Computed values

According to r2SCAN meta-GGA, Ag<sub>3</sub>Al (Imm2) has an unscreened free-electron (Drude) plasma energy of 7.53 eV, a minimum unscreened ħω_p over polarizations of 7.29 eV, a plasmonic FOM (−Re ε/Im ε) at 633 nm of 1.1, a solar absorptivity of the opaque material of 25 %, a T<sub>lum</sub> (film thickness 10 nm) of 30 % and an energy width ΔE of the hyperbolic window of 0.00 eV.
According to r2SCAN meta-GGA, HfNb5C6 (C2/m) has an unscreened free-electron (Drude) plasma energy of 5.93 eV, a minimum unscreened ħω_p over polarizations of 5.56 eV, a position of the lowest plasmon resonance of 18.02 eV, a plasmonic FOM (−Re ε/Im ε) at 633 nm of 0.19, a solar absorptivity of the opaque material of 41 % and a T<sub>lum</sub> (film thickness 10 nm) of 46 %.
At the r2SCAN meta-GGA level, Co4Ir (I4/m) shows an unscreened free-electron (Drude) plasma energy of 6.17 eV, a minimum unscreened ħω_p over polarizations of 6.09 eV, a plasmonic FOM (−Re ε/Im ε) at 633 nm of 0.24, a solar absorptivity of the opaque material of 32 %, a T<sub>lum</sub> (film thickness 10 nm) of 17 % and an average interband ε₂ between 800 and 2500 nm of 42.
According to r2SCAN meta-GGA, Y<sub>2</sub>PtGa (P4/mmm) has an unscreened free-electron (Drude) plasma energy of 4.74 eV, a minimum unscreened ħω_p over polarizations of 4.66 eV, a position of the lowest plasmon resonance of 12.80 eV, a plasmonic FOM (−Re ε/Im ε) at 633 nm of 0.07, a solar absorptivity of the opaque material of 43 % and a T<sub>lum</sub> (film thickness 10 nm) of 31 %.